According to LDA, tetragonal ordered InSb0.25As0.25P0.5 in P-42m, no. 111 has a highest zone-centre vibration of the computed cell of 301.7 cm⁻¹ and an energy of mixing from In4AsP3 and In4Sb3As in the P-43m structure of 26.45 meV/atom.
According to PET-OMAD-S (machine-learned potential), cubic MoO3 in Pm-3m, no. 221 has a highest zone-centre vibration of the computed cell of 966.2 cm⁻¹.
According to PBE+D3(BJ), cubic InN has a highest zone-centre vibration of the computed cell of 557.1 cm⁻¹.
At the rigid-ion Morse (force field) level, monoclinic ZrSn2SiO8 in Cm, no. 8 shows a highest zone-centre vibration of the computed cell of 1007 cm⁻¹.
According to MACE-MPA-0 (machine-learned potential), monoclinic ordered AgGaSe0.5S1.5 in C2, no. 5 has a highest zone-centre vibration of the computed cell of 317.4 cm⁻¹ and an energy of mixing from AgGaS2 and AgGaSe2 in the I-42d structure of 5.449 meV/atom.
According to PET-OMat-S (machine-learned potential), orthorhombic Ta2Cr3NbC6 in Pmmm, no. 47 has a highest zone-centre vibration of the computed cell of 711.9 cm⁻¹ and an energy of mixing from Ta5NbC6 and Cr5NbC6 in the Pmmm structure of 55.46 meV/atom.
According to GFN1-xTB (tight binding), zinc-blende SiGe in F-43m has a highest zone-centre vibration of the computed cell of 332.3 cm⁻¹ and an energy of mixing from Ge and Si in the Fd-3m structure of -50.40 meV/atom.
At the GGA-PBE level, cubic AgSe3 in Im-3m, no. 229 shows a highest zone-centre vibration of the computed cell of 155.4 cm⁻¹.